Q: What does PBEsol give for HfSnO4 (space group Cmmm, No. 65)?
A: The theoretical E_gap is 2.30 eV.

Q: What does PBEsol give for a neutral K-on-Bi antisite (K_{Bi}) in C15 KBi2 (24-atom cell, Bi-rich) (remark: doubtful: the k-mesh, or the interpolation on it, may be too coarse)?
A: The formation energy is 1.29 eV.

Task: estimate the r2SCAN result for BeGa2Ti3 (space group P-3m1, No. 164).
Answer: cell volume per atom 14.7 Å^3/atom

Task: estimate the PBE result for zinc blende SiGe(110) surface (5.9 Å film, hydrogen-capped).
Answer: EA 2.88 eV

Q: What does HSE06 give for a sheet of HfZrSe2S2 (remark: doubtful: it includes the strain energy of another functional's geometry)?
A: The E_mix (reference: HfZrS4 and HfZrSe4 sheets of the same type) is 2.361 meV per atom.

Measurements on GaAs (phase not stated) find a bulk modulus of 75.5 GPa (298 K, cubic, from single-crystal elastic constants).
Task: estimate the PBEsol result for rock salt gallium arsenide (space group Fm-3m, No. 225).
Answer: K_0 83 GPa

Q: What does r2SCAN give for YAl3N4 (space group Pmmm, No. 47) (remark: doubtful: it includes the strain energy of another functional's geometry)?
A: The formation energy is -1.32 eV atom⁻¹.

Q: What does PBEsol give for Na3LiAgCl3Br2(100) surface (space group Imm2, No. 44) (7.9 Å film)?
A: The theoretical minimum direct energy gap is 2.593 eV.

Task: estimate the PBE result for Sn3Si4Ge (space group R3, No. 146).
Answer: formation energy 0.28 eV atom⁻¹

Q: What does PBE give for vanadium substituting for W in tetragonal tungsten disilicide (space group I4/mmm, No. 139) (under -2.4% of biaxial strain in the (001) plane, 1 in 9)?
A: The N(E) within ~0.4 eV of E_F is 0.183 states/eV per atom.

Q: What does PET-OMat-S (machine-learned potential) give for CaMgScGe2 (space group Cmmm, No. 65)?
A: The K_0 is 60 GPa.

Task: estimate the LDA result for Bi substituting for W (site 2 of 2) in W2Mo2SSe7 (space group P3m1) (1 in 6).
Answer: theoretical ε(lowest unoccupied) − ε(highest occupied) 0.000 eV

Task: estimate the revPBE+D3 result for a sheet of BiSbSTe2 (space group R3m) (1 layer).
Answer: cleavage energy 0.50 J/m^2

Task: estimate the LDA result for Cd3MgZn2O6(10-10) surface (space group P31m, No. 157) (10.1 Å film).
Answer: EA 4.93 eV

In experiments on bulk SnS (orthorhombic, Pnma), the band gap is 1.08 eV.
Task: estimate the HSE06@PBE result for alpha-tin monosulfide(010) surface (8.1 Å film).
Answer: theoretical E_gap 1.63 eV

Q: What does LDA give for Pb2PF(11-20) surface (space group R-3m, No. 166) (6.2 Å film)?
A: The N(E) within ~0.2 eV of E_F is 0.293 states/eV per atom.

Task: estimate the WC result for pyrite-type palladium diselenide.
Answer: N(E) within ~0.4 eV of E_F 0.549 states/eV per atom

Task: estimate the PET-OMAD-S+D3(BJ) (machine-learned potential) result for the (100) surface of Na3VO4 (space group I-42m) (5.0 Å film).
Answer: γ_surf 0.97 J/m^2

Task: estimate the r2SCAN result for ReNi2In (space group Fm-3m, No. 225).
Answer: N(E) within ~0.4 eV of E_F 0.852 states/eV per atom, spin polarization P close to the Fermi level 6.78 % and maximum site-projected spin moment 1.258 Bohr magnetons

Q: What does HSE06@PBE give for the (100) surface of Ge4Si (space group C2/m) (17.4 Å film, hydrogen-capped)?
A: The ionisation energy is 4.77 eV.

Q: What does PW91 give for AgRhO2(10-10) surface (space group P6_3/mmc, No. 194) (7.9 Å film)?
A: The EA is 4.49 eV.

Task: estimate the PBE result for a 2D sheet of Nb2SnPtS8 (remark: doubtful: the cell and its end members may not have kept one structure).
Answer: E_mix (reference: NbSnS4 and NbPtS4 sheets of the same type) 9.233 meV per atom

Task: estimate the PBE result for Mn3Ir (space group P6_3/mmc, No. 194).
Answer: N(E) within ~0.2 eV of E_F 1.108 states/eV per atom

Q: What does PBE give for Sb substituting for Si (Sb_{Si}) (site 2 of 4) in GeSi4C5 (space group R3m, No. 160) (1 in 16)?
A: The lattice parameter a is 3.152 Å, the c is 38.64 Å, the avg. dopant–NN distance (4 neighbors) is 2.086 Å and the relative variation of the volume per atom is 2.320 %.

Q: What does PBEsol give for a neutral S vacancy (next to 4 Pb and 2 Sn) in PbSnS2 (space group P-1) (32-atom cell, from the pure elements)?
A: The formation energy is 1.97 eV.

Task: estimate the PBE result for a neutral H interstitial defect (H_{i}) in BC8 silicon (32-atom cell, from the pure elements).
Answer: formation energy 0.67 eV

Task: estimate the PBEsol result for Hg2As3I (space group C2/c, No. 15).
Answer: cell volume per atom 27.0 Å^3/atom

Task: estimate the PBEsol result for Nb substituting for Ir in RuIrO4 (space group Cmmm) (1 in 4).
Answer: substitutional energy -5.15 eV

Task: estimate the PBEsol result for In6P3SbAs2 (space group P31m, No. 157).
Answer: highest Gamma-point phonon wavenumber of the calculated cell 307.0 cm⁻¹ and E_mix (ref. In2PAs and In2PSb, both P3m1) -0.862 meV per atom

Task: estimate the PBEsol result for FeNiF4(010) surface (space group Cmmm, No. 65) (10.1 Å film).
Answer: average nearest-neighbour interatomic distance 2.009 Å, slab thickness between the outermost nuclei 9.364 Å and minimum interatomic distance 1.976 Å

Task: estimate the PBEsol result for PtAg3(111) surface (space group Pm-3m, No. 221) (6.9 Å film) (remark: doubtful).
Answer: N(E) within ~0.2 eV of E_F 0.262 states/eV per atom

Q: What does PBEsol give for HfSnSi2O8 (space group Immm, No. 71)?
A: The average electronic part of the relative permittivity is 4.208 and the long-wavelength index of refraction (isotropic average) is 2.051.